Computed values

When Ho2Mn2O7 (Fd-3m) is calculated with hybrid DFT (HSE06) (remark: 4f levels left out), the calculated direct gap Eg^dir is 2.77 eV.